First-principles data

Formula, Symmetry, System, Theory, Result
Fe2RhCo, Cmmm, -, MACE-MPA-0 (machine-learned potential), G_Hill 83.50 GPa; Young's modulus (Voigt–Reuss–Hill average) 220.5 GPa
Mg10GeBi, C2, -, vdW-DF-C09, ΔHf 0.0 eV/atom
Ru5Ir, P-6m2, +2.4% uniaxial strain along [1-100], DFT-PBEsol, a-axis length 2.741 Å; lattice parameter c 12.72 Å; ρ 14.20 g/cc; nearest-neighbor distance averaged over all atoms 2.622 Å; shortest Ru nearest-neighbour distance 2.608 Å; distance from Ru to its farthest first-shell neighbor 2.741 Å
NbNi2In, P4/mmm, -, rSCAN, "near-Fermi-level density of states (DOS, window half-width ≈ 0.2 eV) 0.635 states/eV per atom; mean carrier speed at the Fermi energy 3.496 10⁵ m/s"